First-principles data

Formula & Symmetry & Case & Method & Result \\
\hline
Li(C$_{2}$H$_{3}$N)(BF$_{4}$) & P2$_{1}$/c, No. 14 & - & Slack's formula on r2SCAN's elastic constants & lattice thermal conductivity at 300 K from the Slack model 0.199 W/m·K \\
SnInSb (01$\bar{1}$2) & P3m1, No. 156 & - & r2SCAN+rVV10 & specific surface energy 0.57 J/m^2 \\
Nb$_{6}$Mn$_{3}$O$_{11}$ & P$\bar{3}$m1, No. 164 & gap: HSE06, wavelength: 589, thickness: 500 & r2SCAN+U with independent particles and HSE06's gap, at long wavelengths & index of refraction n(λ → ∞) at the independent-particle level 2.87; IPA birefringence Δn(0) in the static limit 0.106 \\
KAg3Zn2 & Cmcm & - & r2SCAN, with independent particles & imaginary refractive index k of the film at 193 nm 1.20; film refractive index at 193 nm 0.86 \\
BiYO$_{4}$ & P2$_{1}$/c, No. 14 & - & r2SCANh & magnetic moment per atom 0.00 μB/atom \\
gamma-CuBr & - & - & DD-r2SCANH with spin-orbit coupling & DD-r2SCANH minimum direct gap minus fundamental gap 0.00 eV \\
KSbP$_{2}$S$_{6}$ & P2$_{1}$, No. 4 & - & DFT (r2SCAN) & magnetic moment per atom 0.00 μB/atom \\
Bi4Te5S & Cm & - & hybrid DFT (HSE06) & calculated smallest direct gap 0.85 eV \\